WMoS4 (space group P-6m2), vanadium dopant on a W site, site fraction 1/4 / PBE+D3(BJ) / substitution energy: -0.08 eV
LiTiO2 (space group P4/mmm), F(O) (next to 4 Li and 2 Ti), site fraction 1/16 / PBEsol (remark: doubtful: it includes the strain energy of another functional's geometry) / substitution energy: 0.42 eV
alpha-Rh2As, Sn(As), site fraction 1/8 / r2SCAN+rVV10 (remark: doubtful: it includes the strain energy of another functional's geometry) / substitution energy: 1.03 eV
tetragonal CsHF2, Ba(Cs), site fraction 1/8 / PET-OMAD-S (machine-learned potential) / substitution energy: -1.88 eV